{"compound": "gaseous WF4", "system": "name: tungsten tetrafluoride", "method": "r2SCAN-D4//ωB97X-D3(BJ)", "remark": "not checked against measurements", "VIE [eV]": 9.60, "adiabatic ionisation potential (AIP) [eV]": 8.69, "EA_v [eV]": 1.33, "adiabatic electron affinity EA_ad [eV]": 1.92, "vertical detachment energy of the anion [eV]": 2.23}
{"compound": "gaseous Zr(GeH3)Cl3", "system": "name: trichloro(germyl)zirconium", "method": "PBE0-D3(BJ)//ωB97X-D3(BJ)", "remark": "not checked against measurements", "VIE [eV]": 9.45, "adiabatic ionisation potential (AIP) [eV]": 8.73, "EA_v [eV]": 1.40, "adiabatic electron affinity EA_ad [eV]": 1.83, "vertical detachment energy of the anion [eV]": 2.24}
{"compound": "gaseous TaO(NH2)3", "system": "name: triamidooxotantalum", "method": "CCSD(T)//ωB97X-D3(BJ)", "remark": "not checked against measurements", "VIE [eV]": 9.10, "adiabatic ionisation potential (AIP) [eV]": 8.98}
{"compound": "gaseous CHF2", "system": "name: difluoromethyl radical", "method": "PBE0-D3(BJ)//ωB97X-D3(BJ)", "remark": "not checked against measurements", "VIE [eV]": 10.18, "vertical detachment energy of the anion [eV]": 1.58}
{"compound": "gaseous InMe(OH2)", "system": "name: aqua(methyl)indium", "method": "B2GP-PLYP-D3(BJ)//ωB97X-D3(BJ)", "remark": "not checked against measurements", "VIE [eV]": 7.07, "adiabatic ionisation potential (AIP) [eV]": 6.75, "adiabatic electron affinity (anion is a weakly bound complex of fragments) [eV]": 0.19, "anion vertical detachment energy (anion consists of loosely bound fragments) [eV]": 0.41}
{"compound": "gaseous OsF2", "system": "name: osmium difluoride", "method": "B2GP-PLYP-D3(BJ)//ωB97X-D3(BJ)", "remark": "not checked against measurements", "VIE [eV]": 10.08, "adiabatic ionisation potential (AIP) [eV]": 9.94, "EA_v [eV]": 2.41, "adiabatic electron affinity EA_ad [eV]": 2.44, "vertical detachment energy of the anion [eV]": 2.51}
{"compound": "gaseous SiCl2I2", "system": "name: dichlorodiiodosilane", "method": "PBE0-D3(BJ)//ωB97X-D3(BJ)", "VIE [eV]": 9.46, "adiabatic ionisation potential (AIP) [eV]": 9.29}
{"compound": "gaseous BCl2(Me-amd)", "system": "name: dichloro(N,N'-dimethylacetamidinato)borane", "method": "B2GP-PLYP-D3(BJ)//ωB97X-D3(BJ)", "remark": "not checked against measurements", "VIE [eV]": 8.77, "adiabatic ionisation potential (AIP) [eV]": 8.38, "adiabatic electron affinity EA_ad [eV]": 0.04, "vertical detachment energy of the anion [eV]": 1.45}
{"compound": "gaseous CrBr2", "system": "name: chromium dibromide", "method": "CCSD(T)//ωB97X-D3(BJ)", "remark": "not checked against measurements", "VIE [eV]": 9.59, "adiabatic ionisation potential (AIP) [eV]": 9.37, "EA_v [eV]": 2.40, "adiabatic electron affinity EA_ad [eV]": 2.72, "vertical detachment energy of the anion [eV]": 2.88}
{"compound": "gaseous Si(O)MeF", "system": "name: fluoro(methyl)oxosilicon", "method": "PBE0-D3(BJ)//ωB97X-D3(BJ)", "remark": "not checked against measurements", "VIE [eV]": 10.87, "adiabatic ionisation potential (AIP) [eV]": 10.33, "adiabatic electron affinity EA_ad [eV]": 0.85, "vertical detachment energy of the anion [eV]": 1.90}
{"compound": "gaseous La(iPrCp)2", "system": "name: bis(isopropylcyclopentadienyl)lanthanum", "method": "B2GP-PLYP-D3(BJ)//ωB97X-D3(BJ)", "remark": "not checked against measurements", "VIE [eV]": 4.38, "adiabatic ionisation potential (AIP) for forming the rearranged cation [eV]": 4.04}
{"compound": "gaseous AlH2(SMe)", "system": "name: dihydrido(methanethiolato)aluminium", "method": "ωB97M-V//ωB97X-D3(BJ)", "remark": "not checked against measurements", "VIE [eV]": 9.44, "adiabatic ionisation potential (AIP) [eV]": 9.00, "adiabatic electron affinity EA_ad [eV]": 0.28, "vertical detachment energy of the anion [eV]": 1.09}
{"compound": "gaseous AlCl2(NEt2)", "system": "name: dichloro(diethylamido)aluminium", "method": "PBE0-D3(BJ)//ωB97X-D3(BJ)", "VIE [eV]": 8.47}
{"compound": "gaseous Hf(NMe2)2(OH)2", "system": "name: bis(dimethylamido)dihydroxohafnium", "method": "ωB97M-V//ωB97X-D3(BJ)", "remark": "not checked against measurements", "VIE [eV]": 7.72, "adiabatic ionisation potential (AIP) [eV]": 7.13}
{"compound": "gaseous SeOF2", "system": "name: difluorooxoselenium", "method": "r2SCAN-D4//ωB97X-D3(BJ)", "remark": "not checked against measurements", "VIE [eV]": 12.10, "adiabatic ionisation potential (AIP) [eV]": 11.76, "EA_v [eV]": 0.06, "vertical detachment energy of the anion [eV]": 3.54}
{"compound": "gaseous ReO", "system": "name: rhenium monoxide", "method": "r2SCAN-D4//ωB97X-D3(BJ)", "remark": "a ground state's spin is unsure; lacks the spin-orbit correction", "VIE [eV]": 8.22}
{"compound": "gaseous NbS2", "system": "name: niobium disulfide", "method": "B2GP-PLYP-D3(BJ)//ωB97X-D3(BJ)", "remark": "not checked against measurements", "VIE [eV]": 7.62, "adiabatic ionisation potential (AIP) [eV]": 7.67, "EA_v [eV]": 1.75, "adiabatic electron affinity EA_ad [eV]": 1.97, "vertical detachment energy of the anion [eV]": 2.25}
{"compound": "gaseous SiH(CF3)", "system": "name: hydrido(trifluoromethyl)silicon", "method": "CCSD(T)//ωB97X-D3(BJ)", "remark": "not checked against measurements", "VIE [eV]": 10.18, "adiabatic ionisation potential (AIP) [eV]": 9.64, "EA_v [eV]": 1.62, "vertical detachment energy of the anion [eV]": 1.84}
{"compound": "gaseous MoCl(NH2)", "system": "name: amidochloromolybdenum", "method": "B2GP-PLYP-D3(BJ)//ωB97X-D3(BJ)", "remark": "not checked against measurements", "VIE [eV]": 8.08, "adiabatic ionisation potential (AIP) [eV]": 7.64}
{"compound": "gaseous Mo(NtBu)2Br", "system": "name: bromobis(tert-butylimido)molybdenum", "method": "ωB97M-V//ωB97X-D3(BJ)", "remark": "not checked against measurements", "VIE [eV]": 7.77, "adiabatic ionisation potential (AIP) [eV]": 7.34, "EA_v [eV]": 1.57, "adiabatic electron affinity EA_ad [eV]": 1.78, "vertical detachment energy of the anion [eV]": 1.80}
{"compound": "gaseous LaCl", "system": "name: lanthanum monochloride", "method": "B2GP-PLYP-D3(BJ)//ωB97X-D3(BJ)", "remark": "a ground state's spin is unsure; not a one-electron transition, so may not be a spectrum's first strong band", "VIE [eV]": 5.72}
{"compound": "gaseous GeCl3(NiPr2)", "system": "name: trichloro(diisopropylamino)germane", "method": "B2GP-PLYP-D3(BJ)//ωB97X-D3(BJ)", "remark": "not checked against measurements", "VIE [eV]": 8.61, "adiabatic ionisation potential (AIP) [eV]": 8.09, "adiabatic electron affinity EA_ad [eV]": 1.25, "vertical detachment energy of the anion [eV]": 2.94}
{"compound": "gaseous InHBr2", "system": "name: dibromohydridoindium", "method": "B2GP-PLYP-D3(BJ)//ωB97X-D3(BJ)", "remark": "not checked against measurements", "VIE [eV]": 10.47, "adiabatic ionisation potential (AIP) [eV]": 9.82, "EA_v [eV]": 0.46, "adiabatic electron affinity EA_ad [eV]": 1.75, "vertical detachment energy of the anion [eV]": 2.72}
{"compound": "gaseous TaO(NH2)2", "system": "name: diamidooxotantalum", "method": "PBE0-D3(BJ)//ωB97X-D3(BJ)", "remark": "not checked against measurements", "VIE [eV]": 7.60, "adiabatic ionisation potential (AIP) [eV]": 7.07, "EA_v [eV]": 0.62, "adiabatic electron affinity EA_ad [eV]": 0.66, "vertical detachment energy of the anion [eV]": 0.72}
{"compound": "gaseous SnCl2(OMe)", "system": "name: dichloro(methoxo)tin", "method": "PBE0-D3(BJ)//ωB97X-D3(BJ)", "remark": "not checked against measurements", "VIE [eV]": 9.16, "adiabatic ionisation potential (AIP) [eV]": 8.35, "EA_v [eV]": 2.87, "adiabatic electron affinity EA_ad [eV]": 3.70, "vertical detachment energy of the anion [eV]": 4.24}
{"compound": "gaseous IrCl4", "system": "name: iridium tetrachloride", "method": "CCSD(T)//ωB97X-D3(BJ)", "remark": "not checked against measurements", "VIE [eV]": 10.84, "adiabatic ionisation potential (AIP) [eV]": 9.37, "EA_v [eV]": 4.49, "adiabatic electron affinity EA_ad [eV]": 4.65, "vertical detachment energy of the anion [eV]": 4.73}
{"compound": "gaseous HfBr4", "system": "name: hafnium tetrabromide", "method": "CCSD(T)//ωB97X-D3(BJ)", "remark": "not checked against measurements", "VIE [eV]": 10.89, "adiabatic ionisation potential (AIP) [eV]": 10.54, "EA_v [eV]": 0.75, "adiabatic electron affinity EA_ad [eV]": 1.30, "vertical detachment energy of the anion [eV]": 2.12}
{"compound": "gaseous MoS3", "system": "name: molybdenum trisulfide", "method": "CCSD(T)//ωB97X-D3(BJ)", "remark": "not checked against measurements; spin-contaminated", "VIE [eV]": 8.87}
{"compound": "gaseous CuCp(py)", "system": "name: (cyclopentadienyl)(pyridine)copper", "method": "ωB97M-V//ωB97X-D3(BJ)", "remark": "not checked against measurements; the double hybrid and the other functionals disagree", "VIE [eV]": 6.60, "adiabatic ionisation potential (AIP) [eV]": 6.51}
{"compound": "gaseous Ga(MeCp)", "system": "name: (methylcyclopentadienyl)gallium", "method": "ωB97M-V//ωB97X-D3(BJ)", "remark": "not checked against measurements", "VIE [eV]": 8.42, "adiabatic ionisation potential (AIP) [eV]": 7.83}
{"compound": "gaseous HfCl3(O2CH)", "system": "name: trichloro(formato)hafnium", "method": "PBE0-D3(BJ)//ωB97X-D3(BJ)", "remark": "not checked against measurements", "VIE [eV]": 11.12, "adiabatic ionisation potential (AIP) [eV]": 10.41, "EA_v [eV]": 0.69, "adiabatic electron affinity EA_ad [eV]": 0.97, "vertical detachment energy of the anion [eV]": 2.49}
{"compound": "gaseous Rh(CNMe)", "system": "name: (methyl isocyanide)rhodium", "method": "PBE0-D3(BJ)//ωB97X-D3(BJ)", "remark": "not checked against measurements", "VIE [eV]": 6.55, "adiabatic ionisation potential (AIP) [eV]": 6.51, "EA_v [eV]": 0.23, "adiabatic electron affinity EA_ad [eV]": 0.72, "vertical detachment energy of the anion [eV]": 1.03}